Calculated properties

Formula & Symmetry & Theory & Magnitude of m$_{s}$(U) with SOC [Bohr magnetons] \\
\hline
trigonal KHgUBr$_{6}$ & P$\bar{3}$1c, #163 & r2SCAN+U & 1.22 \\